When AgNiPd2O6 (C2/m, monoclinic) (at 600 K) is calculated with r2SCAN+U, the phonon frequency below which 50% of the heat is carried for a grain size of 100 nm is 152 cm-1 and the phonon frequency below which 90% of the heat is carried for a grain size of 100 nm is 286 cm-1.
When n-type carriers in Na3BiO4 (P2/c, monoclinic) is calculated with HSE06 + SOC, the thermopower at 900 K for a doping level of 1e+18 cm⁻³ is -530 μV K⁻¹, the thermopower at 900 K for a doping level of 1e+19 cm⁻³ is -334 μV K⁻¹ and the thermopower at 900 K for a doping level of 1e+20 cm⁻³ is -154 μV K⁻¹.
When Sb6O5F8 (P1, triclinic) is calculated with r2SCAN (remark: signs depend on the cell's orientation), the d11 (SHG) is 3.07 pm/V, the d33 (SHG) is 2.71 pm/V, the d22 (SHG) is -1.93 pm/V, the d31 (SHG) is 1.70 pm/V, the d32 (SHG) is 1.46 pm/V and the d13 (SHG) is 1.11 pm/V.
When MgHfO3 (R3c, rhombohedral) is calculated with r2SCAN, the maximum longitudinal piezoelectric modulus e is 0.45 C/m2, the longitudinal d_max is 3.1 pC/N, the maximum shear piezoelectric charge constant is 7.4 pC/N, the magnitude of dh is 3.2 pC/N, the max. longitudinal piezo voltage constant g is 21.1 mV m/N and the maximum k_t² is 0.4 %.
We ran r2SCAN on K3NaCr2O8 (C2/c) and found that its mean on-site force constant Φii of K is 38 N/m, its mean on-site force constant Φii of Na is 58 N/m, its mean on-site force constant Φii of Cr is 1024 N/m and its mean on-site force constant Φii of O is 261 N/m.
When p-type transport in CaBiO(CO3)F (Pcca, orthorhombic) is calculated with r2SCAN + SOC (remark: The holes are so heavy that they may hop rather than move in bands, which the calculation assumes), the thermopower at 900 K for a doping level of 1e+18 cm⁻³ is 845 μV K⁻¹, the thermopower at 900 K for a doping level of 1e+19 cm⁻³ is 646 μV K⁻¹, the thermopower at 900 K for a doping level of 1e+20 cm⁻³ is 448 μV K⁻¹ and the thermopower at 900 K for a doping level of 1e+21 cm⁻³ is 246 μV K⁻¹.
When p-type transport in HfZrTiNi2Pd2As4 (Pm, monoclinic) is calculated with HSE06 + SOC, the thermopower at 300 K for a doping level of 1e+18 cm⁻³ is 0 μV K⁻¹, the thermopower at 300 K for a doping level of 1e+19 cm⁻³ is 1 μV K⁻¹, the thermopower at 300 K for a doping level of 1e+20 cm⁻³ is 9 μV K⁻¹ and the thermopower at 300 K for a doping level of 1e+21 cm⁻³ is 32 μV K⁻¹.
When p-type transport in NbP (I4_1md, tetragonal) is calculated with r2SCAN + SOC (remark: The undoped crystal's own electrons and holes change the coefficient by 10 μV/K or more up to 10²⁰ per cm³ at 300 K, up to 10²⁰ at 600 K and up to 10²¹ at 900 K, and the second set's often at heavier doping and lower temperature too. Those values, of which some even have their sign reversed, hang on the overlap, and on giving electrons and holes the same relaxation time. r2SCAN can close a real gap. HSE06 gives these bands no gap), the thermopower at 300 K for a doping level of 1e+18 cm⁻³ is -25 μV K⁻¹, the thermopower at 300 K for a doping level of 1e+19 cm⁻³ is -21 μV K⁻¹, the thermopower at 300 K for a doping level of 1e+20 cm⁻³ is 34 μV K⁻¹ and the thermopower at 300 K for a doping level of 1e+21 cm⁻³ is 33 μV K⁻¹.
When TlMnF4 (C2/c, monoclinic) (at 300 K) is calculated with r2SCAN+U, the a-axis κph within one 100 nm crystallite is 0.65 W m-1 K-1, the phonon thermal conductivity in the b direction inside one 100 nm grain is 0.91 W m-1 K-1 and the intragrain lattice thermal conductivity along c for a grain size of 100 nm is 0.96 W m-1 K-1.
When p-type transport in La2Si2O7 (C2/m, monoclinic) is calculated with r2SCAN + SOC, the thermopower at 600 K for a doping level of 1e+18 cm⁻³ is 789 μV K⁻¹, the thermopower at 600 K for a doping level of 1e+19 cm⁻³ is 591 μV K⁻¹, the thermopower at 600 K for a doping level of 1e+20 cm⁻³ is 394 μV K⁻¹ and the thermopower at 600 K for a doping level of 1e+21 cm⁻³ is 204 μV K⁻¹.
We ran HSE06 + SOC on n-type carriers in BaIn(BF4)F2 (P1, triclinic) and found that its thermopower at 900 K for a doping level of 1e+18 cm⁻³ is -627 μV K⁻¹, its thermopower at 900 K for a doping level of 1e+19 cm⁻³ is -429 μV K⁻¹, its thermopower at 900 K for a doping level of 1e+20 cm⁻³ is -240 μV K⁻¹ and its thermopower at 900 K for a doping level of 1e+21 cm⁻³ is -104 μV K⁻¹.
We ran HSE06 + SOC on n-type carriers in SnS2 (R-3m, rhombohedral) and found that its thermopower at 300 K for a doping level of 1e+18 cm⁻³ is -554 μV K⁻¹, its thermopower at 300 K for a doping level of 1e+19 cm⁻³ is -356 μV K⁻¹, its thermopower at 300 K for a doping level of 1e+20 cm⁻³ is -167 μV K⁻¹ and its thermopower at 300 K for a doping level of 1e+21 cm⁻³ is -31 μV K⁻¹.
When GdCu3Fe4O12 (Im-3, cubic) is calculated with r2SCAN+U, the specific heat at constant volume at 298 K is 0.499 J/g·K.
We ran r2SCAN on KCuO2 (Cmcm, orthorhombic) (remark: without LO-TO splitting) and found that its top zone-centre optical mode is 685 cm-1.
When Gd2O3 (Ia-3, cubic) is calculated with r2SCAN, the one-dimensional rms displacement of Gd atoms at 298 K is 0.065 Å and the one-dimensional rms displacement of O atoms at 298 K is 0.078 Å.
We ran r2SCAN on Heusler Rh2MnGe and found that its vibrational Helmholtz free energy at 50 K is 32 meV/atom, its vibrational Helmholtz free energy at 100 K is 29 meV/atom, its vibrational Helmholtz free energy at 200 K is 13 meV/atom, its vibrational Helmholtz free energy at 298 K is -15 meV/atom, its vibrational Helmholtz free energy at 600 K is -143 meV/atom and its vibrational Helmholtz free energy at 1000 K is -371 meV/atom.